Calculated properties

According to DFT (r2SCAN), a Ga atom (bonded to 5 O; 3.67 Å from the defect) at an O vacancy holding one H (charge -1; as H on metal; the missing O was bonded to 1 Ga and 3 Zn; nearest metals Zn at 2.0 Å, Ga at 2.2 Å, Zn at 2.5 Å, Zn at 2.5 Å and Zn at 2.7 Å) in low-density amorphous structure of InGaZnO4 at 5.53 grams per cubic centimetre (remark: such values missed their lab check; a learned potential made the glass; it may ionize in a larger cell; metals trap two of the electrons, and in HSE06 such forms are almost never as stable as charge +1) has a quadrupole coupling C_Q of ⁷¹Ga of -8.6 MHz and a field-gradient asymmetry η of 0.20.